Cu(111) with adsorbed CH3C(N)CO / rev-vdW-DF2 / shortest C–Cu bond length between adsorbate and surface 2.01 Å / shortest N–Cu bond length between adsorbate and surface 1.94 Å / C-H bond length of the adsorbed species 1.10 Å / maximum C-C bond length within the adsorbate 1.55 Å / C-N bond length of the adsorbed species 1.30 Å / C-O bond length of the adsorbed species 1.20 Å